We ran PBE+U on FeSbOF6 (Cc) and found that its energy of formation is -2.43 eV/atom. When ScB2C2 (Pbam) is calculated with DFT-PBE, the bulk modulus is 191 GPa.